Relaxed structures from a DFT study of these cases:
- a Ga dangling bond (backed by three N) with added SH near the interface of Al2SiO5 on GaN(0001)
- a Ga dangling bond (backed by three N) near the interface of Al2SiO5 on GaN(0001)

They can include metastable forms and reference structures, such as a clean host or a free molecule. Learned potentials proposed many of the starting structures, and made any amorphous part.

A periodic cell (Al30Ga75H4N75O76SSi15, charge +3, net moment 1 μB), relaxed in HSE06:
276
Lattice="11.4785 0 0 -0.4415 11.47 0 0.5053 -0.5656 23.5528" pbc="T T T"
N 3.591 0.903 0.028
N 0.997 10.115 0.043
N 0.467 1.643 0.059
N 2.696 3.939 0.08
N 8.068 5.533 0.081
N 10.28 7.825 0.05
N 7.239 8.584 0.067
N 9.383 10.853 0.082
Ga 8.466 0.704 0.512
Ga 5.384 1.474 0.493
Ga 3.628 7.518 0.524
Ga 10.687 2.992 0.627
Ga 7.567 3.718 0.553
Ga 4.497 4.493 0.576
Ga 1.404 5.271 0.597
Ga 9.881 5.98 0.579
Ga 6.698 6.808 0.628
Ga 0.581 8.312 0.64
Ga 5.851 9.821 0.565
Ga 2.817 10.536 0.583
Ga 2.241 2.169 0.676
Ga 8.947 9.064 0.718
Ga -0.33 11.36 0.709
N 8.469 0.675 2.485
N 5.393 1.433 2.476
N 7.59 3.727 2.516
N 4.503 4.486 2.543
N 9.823 6.025 2.547
N 3.612 7.548 2.52
N 5.844 9.87 2.529
N 2.757 10.604 2.549
N 2.291 2.177 2.603
N 10.685 2.969 2.577
N 1.421 5.28 2.556
N 6.718 6.797 2.581
N 0.56 8.318 2.577
N 8.947 9.087 2.633
N -0.347 11.365 2.629
Ga 6.716 0.176 3.163
Ga 3.645 0.911 3.187
Ga 0.526 1.69 3.228
Ga 8.911 2.454 3.164
Ga 5.831 3.212 3.157
Ga 2.744 3.982 3.176
Ga 11.141 4.75 3.193
Ga 8.05 5.506 3.167
Ga 4.944 6.27 3.163
Ga 1.881 7.04 3.212
Ga 10.272 7.796 3.212
Ga 7.158 8.579 3.193
Ga 4.08 9.324 3.166
Ga 1.004 10.1 3.22
Ga 9.35 10.886 3.214
N 6.714 0.181 5.122
N 8.916 2.46 5.118
N 5.825 3.225 5.112
N 2.735 3.99 5.132
N 11.137 4.757 5.137
N 8.04 5.514 5.12
N 4.934 6.282 5.117
N 7.148 8.588 5.143
N 4.063 9.342 5.133
N 3.628 0.928 5.151
N 0.532 1.701 5.172
N 1.862 7.056 5.157
N 10.256 7.822 5.158
N 0.983 10.116 5.172
N 9.353 10.892 5.156
Ga 6.699 6.79 5.735
Ga 11.563 -0.08 5.784
Ga 8.472 0.694 5.78
Ga 5.391 1.453 5.765
Ga 2.301 2.217 5.78
Ga 10.676 2.981 5.764
Ga 7.588 3.731 5.75
Ga 4.498 4.503 5.756
Ga 1.421 5.269 5.774
Ga 9.806 6.029 5.751
Ga 3.63 7.559 5.778
Ga 0.543 8.332 5.789
Ga 8.915 9.102 5.762
Ga 5.821 9.868 5.758
Ga 2.749 10.617 5.793
N 11.553 -0.067 7.745
N 8.478 0.699 7.736
N 5.389 1.462 7.721
N 10.681 2.99 7.712
N 7.588 3.726 7.704
N 4.492 4.505 7.709
N 1.421 5.285 7.72
N 9.81 6.033 7.693
N 6.689 6.786 7.682
N 3.625 7.559 7.734
N 0.538 8.352 7.746
N 8.908 9.112 7.721
N 5.811 9.876 7.716
N 2.3 2.23 7.75
N 2.738 10.622 7.784
Ga 6.711 0.188 8.344
Ga 3.635 0.963 8.334
Ga 0.518 1.726 8.349
Ga 11.142 4.766 8.337
Ga 8.033 5.522 8.278
Ga 10.236 7.818 8.297
Ga 7.125 8.568 8.287
Ga 8.932 2.485 8.363
Ga 5.816 3.253 8.351
Ga 2.738 4.032 8.381
Ga 4.937 6.269 8.368
Ga 1.859 7.059 8.37
Ga 4.076 9.317 8.367
Ga 0.941 10.14 8.363
Ga 9.347 10.895 8.366
N 8.043 5.524 10.205
N 10.222 7.83 10.244
N 7.093 8.551 10.223
N 6.71 0.199 10.293
N 3.638 0.953 10.345
N 0.519 1.744 10.295
N 8.956 2.497 10.334
N 5.803 3.263 10.31
N 11.15 4.784 10.285
N 4.925 6.254 10.325
N 1.832 7.088 10.316
N 2.719 4.057 10.356
N 4.058 9.309 10.383
N 0.933 10.189 10.397
N 9.334 10.891 10.366
Ga 2.749 10.619 10.695
Ga 9.793 6.037 10.803
Ga 8.85 9.066 10.761
Ga 8.455 0.723 10.936
Ga 5.417 1.474 10.912
Ga 2.28 2.26 10.855
Ga 7.59 3.778 10.853
Ga 6.7 6.757 10.855
Ga 0.496 8.351 10.866
Ga 5.85 9.868 10.911
Ga 11.511 0.014 11.014
Ga 10.717 3.036 10.98
Ga 4.48 4.508 11.047
Ga 1.385 5.331 11.003
Ga 3.601 7.495 11.038
O 6.916 6.416 12.643
O 2.306 2.148 12.708
O 7.576 3.744 12.726
O 9.738 5.766 12.651
O 0.326 8.336 12.667
O 6.237 9.982 12.666
O 11.256 0.641 12.794
O 8.395 0.999 12.821
O 5.492 1.679 12.799
O 3.549 6.963 12.77
O 11.165 3.269 12.859
O 4.202 4.053 12.911
O 1.118 5.508 12.91
H 9.658 7.921 13.005
S 8.679 8.856 13.072
Al 7.145 2.144 13.424
Al 0.733 1.953 13.52
Al 8.191 5.298 13.5
O 3.806 9.917 13.533
O 9.567 10.077 13.489
Al 3.891 2.078 13.588
Al 11.006 4.902 13.578
Al 9.756 0.32 13.768
Al 2.348 6.411 13.835
Si 5.408 9.782 14.02
Si 0.533 8.683 14.178
Al 6.296 6.872 14.264
O 1.279 10.105 14.382
O 3.356 0.7 14.497
Si 4.363 4.542 14.463
Si 2.828 10.605 14.614
O 9.28 4.407 14.677
O 5.566 8.328 14.663
O 5.681 5.329 14.782
O 7.991 6.669 14.758
O 1.568 7.595 14.908
O 7.178 2.332 15.096
O 4.1 3.052 15.129
O 3.089 5.368 15.129
O 10.732 8.121 15.06
O 5.783 10.898 15.118
O 0.824 1.797 15.204
O 9.749 0.739 15.407
O 11.315 5.502 15.361
Al 9.06 7.749 15.601
Si 9.906 4.92 16.057
O 3.419 10.268 16.114
Al 0.407 7.025 16.246
O 8.47 9.206 16.255
Al 1.06 0.871 16.588
Si 6.728 2.387 16.593
Al 5.133 11.056 16.72
O 5.344 1.488 16.846
Al 3.661 2.429 16.838
O 9.386 6.324 16.809
Al 9.462 1.072 17.009
Al 2.861 5.09 17.029
O 0.748 10.622 16.957
O 1.834 3.564 17.096
O 10.224 3.724 17.057
O 6.703 3.841 17.232
O 2.676 1.042 17.365
O 1.576 6.295 17.351
O 7.816 1.532 17.538
O 11.279 8.114 17.518
Al 2.638 10.738 17.636
O 4.119 3.929 17.714
Si 8.097 9.634 17.743
Al 0.284 3.306 17.808
O 3.918 6.637 17.753
O 6.688 6.752 17.812
O 6.507 10.108 17.761
O 11.232 1.41 17.854
O 9.401 -0.393 18.142
Si 0.401 9.457 18.067
Al 8.369 6.679 18.346
O 2.029 9.143 18.355
O 4.24 10.895 18.356
Al 2.439 7.391 18.492
Al 5.653 4.098 18.598
Si 5.31 6.902 18.608
O 8.47 8.419 18.732
Al 10.71 0.163 19.273
O 8.911 5.27 19.252
O 4.97 8.32 19.343
Al 5.475 10.084 19.283
O 11.205 10.221 19.274
Al 7.548 1.702 19.415
O 11.408 4.014 19.381
O 9.176 2.496 19.467
O 6.219 2.802 19.639
O 5.389 5.564 19.595
Si 9.782 4.025 19.699
O 7.163 0.03 19.974
O 2.08 6.936 20.062
O 10.669 0.888 20.924
O 5.376 10.025 21.127
O 1.756 -0.396 21.306
O 1.441 2.524 21.295
O 10.053 3.796 21.339
O 2.337 4.697 21.296
O 9.393 7.288 21.284
O 7.648 1.935 21.358
O 4.62 2.593 21.414
O 6.372 7.463 21.354
O 2.944 9.03 21.378
O 8.061 9.815 21.37
Si 6.24 2.914 21.522
Al 0.459 4.195 21.463
O 6.706 4.453 21.513
Al 5.671 5.847 21.527
O 0.294 6.002 21.467
Si 2.421 6.322 21.501
O 4.057 6.66 21.524
Al 4.619 8.42 21.523
O 0.249 8.621 21.451
Si 6.791 10.777 21.509
Al 9.419 2.118 21.573
Al 7.939 8.106 21.734
Al 0.838 0.964 21.755
Al 3.054 3.177 21.782
Si 10.882 7.292 21.842
Si 1.529 9.569 21.818
H 4.048 0.336 22.561
H 8.528 4.967 22.614
H 9.885 10.213 22.617
N 7.196 -0.361 23.275
N 6.313 2.673 23.426
N 2.314 6.496 23.369
N 9.456 1.91 23.454
N 11.691 4.142 23.473
N 5.479 5.694 23.538
N 4.638 8.717 23.501
